PBEsol run on NbMoSi [P-62m] finished: phonon-limited resistivity at 300 K = 65.2 μΩ cm
PBEsol run on V6C3N2 [C2/m], on the lattice of Ti6C3N2 finished: phonon-limited resistivity at 300 K = 41.7 μΩ cm
PBEsol run on Hf2SnAs3 [P-4m2] finished: phonon-limited resistivity at 300 K = 32.3 μΩ cm
r²SCAN run on Ta4Al2CN [P-3m1] finished: phonon-limited resistivity at 300 K = 20.1 μΩ cm
r²SCAN run on MgLu3O [Pm-3m] finished: phonon-limited resistivity at 300 K = 35.5 μΩ cm
r²SCAN run on PtRhCuAl3 [Pmm2] finished: phonon-limited resistivity at 300 K = 18.4 μΩ cm
PBEsol run on TiRu4 [I4/m] finished: phonon-limited resistivity at 300 K = 37.0 μΩ cm
r²SCAN run on YRh3B2 [P6/mmm] finished: phonon-limited resistivity at 300 K = 31.0 μΩ cm